DFT results

We ran harmonic transition-state theory on RPBE//rev-vdW-DF2 on the decomposition of Si2Cl6* to SiCl2SiCl3* + Cl* over silicon-terminated NbSi2(10-12) with preadsorbed bromine (5.2 atoms/nm²) (slab area 1.53 × 10⁻¹⁴ cm² per cell) (remark: the surface itself rearranges; DFT didn't follow the whole path; may be too fast, as any rise to the separated fragments isn't counted; the reactant is unbound in this method, so this means little) and found that its base-10 logarithm of the forward reaction rate constant in s⁻¹ at 200 °C is -5.7, its base-10 logarithm of the forward reaction rate constant in s⁻¹ at 300 °C is -2.6 and its base-10 logarithm of the forward reaction rate constant in s⁻¹ at 400 °C is -0.5.

We ran harmonic transition-state theory on optB88-vdW//rev-vdW-DF2 on the decomposition of surface-bound COH to surface-bound CO and hydrogen adatom on Rh(100) (remark: the same calculation in rev-vdW-DF2 missed its lab check on barriers) and found that its base-10 logarithm of the forward reaction rate constant in s⁻¹ at 200 °C is 3.6, its base-10 logarithm of the forward reaction rate constant in s⁻¹ at 300 °C is 5.2, its base-10 logarithm of the forward reaction rate constant in s⁻¹ at 400 °C is 6.3 and its base-10 logarithm of the per-site reverse rate constant in s⁻¹ at 300 °C and unit coverages is -2.0.

When the reaction AlH2(CH3)* → AlH2* + CH3* on Al/Cu-terminated η2-CuAl(001) (axes b < c < a) is calculated with harmonic transition-state theory on RPBE//rev-vdW-DF2, the base-10 logarithm of the forward reaction rate constant in s⁻¹ at 200 °C is 2.0, the base-10 logarithm of the forward reaction rate constant in s⁻¹ at 300 °C is 3.8, the base-10 logarithm of the forward reaction rate constant in s⁻¹ at 400 °C is 5.0, the base-10 logarithm of the per-site reverse rate constant in s⁻¹ at 300 °C and unit coverages is 6.0 and the log10 of the reactive sticking coefficient at 300 °C is -0.1.

When the decomposition of surface-bound Ir(CH2CHCH2)2 to surface-bound Ir(CH2CHCH2)(CH2CHCH) and hydrogen adatom on Ir(100) is calculated with harmonic transition-state theory on r2SCAN+rVV10//rev-vdW-DF2 (remark: the same calculation in rev-vdW-DF2 missed its lab check on barriers), the base-10 logarithm of the forward reaction rate constant in s⁻¹ at 200 °C is 10.5, the base-10 logarithm of the forward reaction rate constant in s⁻¹ at 300 °C is 10.9, the base-10 logarithm of the forward reaction rate constant in s⁻¹ at 400 °C is 11.2 and the base-10 logarithm of the per-site reverse rate constant in s⁻¹ at 300 °C and unit coverages is 5.8.

When the reaction Ti(CH3)2Cp2* → Ti(CH2)(CH3)Cp2* + H* on Si-terminated C54-TiSi2(111) precovered with 5.5 I per nm² (slab area 1.82 × 10⁻¹⁴ cm² per cell) is calculated with harmonic transition-state theory on optB88-vdW//rev-vdW-DF2 (remark: the same calculation in rev-vdW-DF2 missed its lab check on clean surfaces' barriers; the surface itself rearranges; the layer rearranges into a higher form than its reference, and a lower one may exist; may be too fast, as any rise to the separated fragments isn't counted), the base-10 logarithm of the forward reaction rate constant in s⁻¹ at 200 °C is -3.0, the base-10 logarithm of the forward reaction rate constant in s⁻¹ at 300 °C is -0.4 and the base-10 logarithm of the forward reaction rate constant in s⁻¹ at 400 °C is 1.4.

When the bond-breaking step MoI4* → MoI3* + I* on boron-precovered molybdenum (110), 23.2 B nm⁻² (slab area 1.12 × 10⁻¹⁴ cm² per cell) is calculated with harmonic transition-state theory on r2SCAN+rVV10//rev-vdW-DF2 (remark: the same calculation in rev-vdW-DF2 missed its lab check on clean surfaces' barriers; the saddle is mainly another motion than the bond's breaking; may be too fast, as any rise to the separated fragments isn't counted), the base-10 logarithm of the forward reaction rate constant in s⁻¹ at 200 °C is 11.3, the base-10 logarithm of the forward reaction rate constant in s⁻¹ at 300 °C is 11.4, the base-10 logarithm of the forward reaction rate constant in s⁻¹ at 400 °C is 11.5 and the log10 of the reactive sticking coefficient at 300 °C is 0.0.

When Al(CH3)3* → Al(CH3)2* + CH3* on Al-terminated Al3Ta(110) with 8.6 CH3O nm⁻² preadsorbed (slab area 1.4 × 10⁻¹⁴ cm² per cell) is calculated with harmonic transition-state theory on rev-vdW-DF2 (remark: this method missed its lab check on clean surfaces' barriers; an adsorbed state may be short-lived; the layer has a lower arrangement that the search missed; the saddle has no imaginary mode on a rigid slab; the surface itself rearranges; the layer rearranges into a higher form than its reference, and a lower one may exist; getting through the layer probably has a higher barrier), the base-10 logarithm of the forward reaction rate constant in s⁻¹ at 200 °C is -14.4, the base-10 logarithm of the forward reaction rate constant in s⁻¹ at 300 °C is -10.5 and the base-10 logarithm of the forward reaction rate constant in s⁻¹ at 400 °C is -7.7.

When the reaction HfF4* + SiH3* → HfF3* + SiH3F* on Si-terminated HfSi(210) (axes b < c < a) is calculated with harmonic transition-state theory on rev-vdW-DF2 (remark: this method missed its lab check on barriers), the log10 of the forward rate constant in site⁻¹ s⁻¹ at 200 °C and unit coverages is 2.9, the log10 of the forward rate constant in site⁻¹ s⁻¹ at 300 °C and unit coverages is 4.6, the log10 of the forward rate constant in site⁻¹ s⁻¹ at 400 °C and unit coverages is 5.9 and the base-10 logarithm of the per-site reverse rate constant in s⁻¹ at 300 °C and unit coverages is 10.3.

When the decomposition of SiH3N(CH3)2* to SiH2N(CH3)2* + H* over silicon-terminated Mo3Si(110) with preadsorbed chlorine (8.9 atoms/nm²) (slab area 1.35 × 10⁻¹⁴ cm² per cell) is calculated with harmonic transition-state theory on rev-vdW-DF2 (remark: this method missed its lab check on clean surfaces' barriers; the layer rearranges into a higher form than its reference, and a lower one may exist; may be too fast, as any rise to the separated fragments isn't counted), the base-10 logarithm of the forward reaction rate constant in s⁻¹ at 200 °C is -5.7, the base-10 logarithm of the forward reaction rate constant in s⁻¹ at 300 °C is -2.8, the base-10 logarithm of the forward reaction rate constant in s⁻¹ at 400 °C is -0.8 and the log₁₀ of the reaction probability per gas-surface collision at 300 °C, without blocking by the layer is -15.6.

When the elementary step Hf(NH2)F4* + H* → Hf(NH2)F3* + HF* on Hf/N-terminated HfN(100) is calculated with harmonic transition-state theory on optB88-vdW//rev-vdW-DF2 (remark: the same calculation in rev-vdW-DF2 missed its lab check on barriers; a much lower path may exist; the path's real top is probably higher; probably too high; only an estimate, as no saddle converged; a reactant or product has no intact minimum), the log10 of the forward rate constant in site⁻¹ s⁻¹ at 200 °C and unit coverages is -33.7, the log10 of the forward rate constant in site⁻¹ s⁻¹ at 300 °C and unit coverages is -25.4 and the log10 of the forward rate constant in site⁻¹ s⁻¹ at 400 °C and unit coverages is -19.6.

When SiF3CH3* dissociation to SiF2CH3* and F* on NiSi(010) with mixed Ni/Si termination (indexed with b < a < c) is calculated with harmonic transition-state theory on rev-vdW-DF2 (remark: this method missed its lab check on barriers), the base-10 logarithm of the forward reaction rate constant in s⁻¹ at 200 °C is 3.6, the base-10 logarithm of the forward reaction rate constant in s⁻¹ at 300 °C is 5.0, the base-10 logarithm of the forward reaction rate constant in s⁻¹ at 400 °C is 6.0, the base-10 logarithm of the per-site reverse rate constant in s⁻¹ at 300 °C and unit coverages is 0.6 and the log10 of the reactive sticking coefficient at 300 °C is -8.3.

We ran harmonic transition-state theory on r2SCAN+rVV10//rev-vdW-DF2 on the elementary step NH3* + F* → NH2* + HF* on Si/Ti-terminated Ti5Si3(0001) (remark: the same calculation in rev-vdW-DF2 missed its lab check on barriers; run without spin, with rev-vdW-DF2's change with spin added; the program warned about an electronic state) and found that its log10 of the forward rate constant in site⁻¹ s⁻¹ at 200 °C and unit coverages is -9.1, its log10 of the forward rate constant in site⁻¹ s⁻¹ at 300 °C and unit coverages is -5.1, its log10 of the forward rate constant in site⁻¹ s⁻¹ at 400 °C and unit coverages is -2.3 and its base-10 logarithm of the per-site reverse rate constant in s⁻¹ at 300 °C and unit coverages is 9.6.

We ran harmonic transition-state theory on r2SCAN+rVV10//rev-vdW-DF2 on the reaction Si2H6* → SiH3SiH2* + H* on Si-terminated PtSi(011) (axes b < a < c) precovered with 3.8 CH2CHCH2 per nm² (slab area 1.58 × 10⁻¹⁴ cm² per cell) (remark: the same calculation in rev-vdW-DF2 missed its lab check on clean surfaces' barriers; the saddle has no imaginary mode on a rigid slab; the barrier may be too low, as DFT didn't follow the whole path) and found that its base-10 logarithm of the forward reaction rate constant in s⁻¹ at 200 °C is 5.1, its base-10 logarithm of the forward reaction rate constant in s⁻¹ at 300 °C is 6.1, its base-10 logarithm of the forward reaction rate constant in s⁻¹ at 400 °C is 6.8, its base-10 logarithm of the per-site reverse rate constant in s⁻¹ at 300 °C and unit coverages is 1.8 and its log₁₀ of the reaction probability per gas-surface collision at 300 °C, without blocking by the layer is -6.1.

We ran harmonic transition-state theory on RPBE//rev-vdW-DF2 on the reaction Mo(C6H6)2* → Mo(cyclo[CCHCHCHCHCH])(C6H6)* + H* on Mo/Si-terminated tetragonal MoSi2(110) (remark: the reactant is unbound in this method, so this means little) and found that its base-10 logarithm of the forward reaction rate constant in s⁻¹ at 200 °C is 7.6, its base-10 logarithm of the forward reaction rate constant in s⁻¹ at 300 °C is 8.5 and its base-10 logarithm of the forward reaction rate constant in s⁻¹ at 400 °C is 9.1.

We ran harmonic transition-state theory on RPBE//rev-vdW-DF2 on the reaction Al(CH3CH(CH2)CH3)Cl2* → Al(CH3CH(CH2)CH3)Cl* + Cl* on Al-terminated D023-ZrAl3(110) and found that its base-10 logarithm of the forward reaction rate constant in s⁻¹ at 200 °C is 12.1, its base-10 logarithm of the forward reaction rate constant in s⁻¹ at 300 °C is 12.2, its base-10 logarithm of the forward reaction rate constant in s⁻¹ at 400 °C is 12.3, its base-10 logarithm of the per-site reverse rate constant in s⁻¹ at 300 °C and unit coverages is 10.3 and its log10 of the reactive sticking coefficient at 300 °C is 0.0.

When the surface reaction of adsorbed AlH3I with adsorbed Cu, giving adsorbed AlH2I and CuH, on the mixed Al/Cu-terminated (101) face of θ-CuAl2 is calculated with harmonic transition-state theory on optB88-vdW//rev-vdW-DF2 (remark: the same calculation in rev-vdW-DF2 missed its lab check on barriers), the log10 of the forward rate constant in site⁻¹ s⁻¹ at 200 °C and unit coverages is 9.4, the log10 of the forward rate constant in site⁻¹ s⁻¹ at 300 °C and unit coverages is 10.1, the log10 of the forward rate constant in site⁻¹ s⁻¹ at 400 °C and unit coverages is 10.6 and the base-10 logarithm of the per-site reverse rate constant in s⁻¹ at 300 °C and unit coverages is 9.6.

When the bond-breaking step CH3CH2I* → CH3CHI* + H* on chlorine-precovered ruthenium (0001), 5.9 Cl nm⁻² (slab area 1.02 × 10⁻¹⁴ cm² per cell) is calculated with harmonic transition-state theory on rev-vdW-DF2 (remark: this method missed its lab check on clean surfaces' barriers; the barrier may be too high, as the path starts above the reactants' lowest state), the base-10 logarithm of the forward reaction rate constant in s⁻¹ at 200 °C is 3.8, the base-10 logarithm of the forward reaction rate constant in s⁻¹ at 300 °C is 5.3, the base-10 logarithm of the forward reaction rate constant in s⁻¹ at 400 °C is 6.3 and the base-10 logarithm of the per-site reverse rate constant in s⁻¹ at 300 °C and unit coverages is 7.6.

We ran harmonic transition-state theory on r2SCAN+rVV10//rev-vdW-DF2 on bond scission in SiF2CH3* to give CH3* and SiF2* on ZrSi2(021) with Si termination (axis convention c < a < b) (remark: the same calculation in rev-vdW-DF2 missed its lab check on barriers) and found that its base-10 logarithm of the forward reaction rate constant in s⁻¹ at 200 °C is -5.5, its base-10 logarithm of the forward reaction rate constant in s⁻¹ at 300 °C is -2.3, its base-10 logarithm of the forward reaction rate constant in s⁻¹ at 400 °C is 0.0 and its base-10 logarithm of the per-site reverse rate constant in s⁻¹ at 300 °C and unit coverages is -4.6.

We ran harmonic transition-state theory on r2SCAN+rVV10//rev-vdW-DF2 on the reaction TaCp(NH)* → TaCpN* + H* on N-terminated ε-TaN(10-11) (remark: the same calculation in rev-vdW-DF2 missed its lab check on barriers; the barrier may be too low, as DFT didn't follow the whole path) and found that its base-10 logarithm of the forward reaction rate constant in s⁻¹ at 200 °C is 6.2, its base-10 logarithm of the forward reaction rate constant in s⁻¹ at 300 °C is 7.4, its base-10 logarithm of the forward reaction rate constant in s⁻¹ at 400 °C is 8.2 and its base-10 logarithm of the per-site reverse rate constant in s⁻¹ at 300 °C and unit coverages is 0.4.

When the decomposition of chemisorbed or physisorbed CH3CH2CH2CH2 to surface-bound CH3CH2CH2CH and H on Al/Ru-terminated RuAl(110) is calculated with harmonic transition-state theory on r2SCAN+rVV10//rev-vdW-DF2 (remark: the same calculation in rev-vdW-DF2 missed its lab check on barriers; the slab's lower magnetic state isn't used), the base-10 logarithm of the forward reaction rate constant in s⁻¹ at 200 °C is 11.7, the base-10 logarithm of the forward reaction rate constant in s⁻¹ at 300 °C is 11.9, the base-10 logarithm of the forward reaction rate constant in s⁻¹ at 400 °C is 12.1 and the base-10 logarithm of the per-site reverse rate constant in s⁻¹ at 300 °C and unit coverages is 7.8.

We ran harmonic transition-state theory on rev-vdW-DF2 on HI* → H* + I* on mixed Al/Co-terminated CoAl(110), I-precovered at 3.3 per nm² (slab area 0.91 × 10⁻¹⁴ cm² per cell) (remark: this method missed its lab check on clean surfaces' barriers; the saddle is mainly another motion than the bond's breaking) and found that its base-10 logarithm of the forward reaction rate constant in s⁻¹ at 200 °C is 12.3, its base-10 logarithm of the forward reaction rate constant in s⁻¹ at 300 °C is 12.3, its base-10 logarithm of the forward reaction rate constant in s⁻¹ at 400 °C is 12.3 and its base-10 logarithm of the per-site reverse rate constant in s⁻¹ at 300 °C and unit coverages is -8.8.

When the reaction Ni(CH2CHCH2)(Cp)* → Ni(cyclo[CCHCHCHCH])(CH2CHCH2)* + H* on Al-terminated NiAl(100) is calculated with harmonic transition-state theory on RPBE//rev-vdW-DF2, the base-10 logarithm of the forward reaction rate constant in s⁻¹ at 200 °C is 2.0, the base-10 logarithm of the forward reaction rate constant in s⁻¹ at 300 °C is 4.0, the base-10 logarithm of the forward reaction rate constant in s⁻¹ at 400 °C is 5.4 and the log10 of the reactive sticking coefficient at 300 °C is 0.0.

When the reaction SiH2I2* → SiH2I* + I* on Si-terminated IrSi(011) (axes b < a < c) precovered with 2.5 CH2CHCH2 per nm² (slab area 1.57 × 10⁻¹⁴ cm² per cell) is calculated with harmonic transition-state theory on RPBE//rev-vdW-DF2 (remark: it may split as it lands; the saddle is mainly another motion than the bond's breaking; the reactant is unbound in this method, so this means little), the base-10 logarithm of the forward reaction rate constant in s⁻¹ at 200 °C is -5.6, the base-10 logarithm of the forward reaction rate constant in s⁻¹ at 300 °C is -2.4 and the base-10 logarithm of the forward reaction rate constant in s⁻¹ at 400 °C is -0.2.

We ran harmonic transition-state theory on optB88-vdW//rev-vdW-DF2 on the reaction CH3CH2CH2* → CH3CHCH2* + H* on Si-terminated Mo5Si3(110) (remark: the same calculation in rev-vdW-DF2 missed its lab check on barriers) and found that its base-10 logarithm of the forward reaction rate constant in s⁻¹ at 200 °C is 1.4, its base-10 logarithm of the forward reaction rate constant in s⁻¹ at 300 °C is 3.4, its base-10 logarithm of the forward reaction rate constant in s⁻¹ at 400 °C is 4.8 and its base-10 logarithm of the per-site reverse rate constant in s⁻¹ at 300 °C and unit coverages is -0.1.